Simulation summary

Crystal	Symmetry	System	Functional	Remark	Solution energy of W relative to bulk W [eV]
niobium boride (NbB₂)	P6/mmm	W interstitial defect	r2SCAN	not checked against measurements; the ideal crystal is unstable in this method; it pushes an atom of B off its site	10.42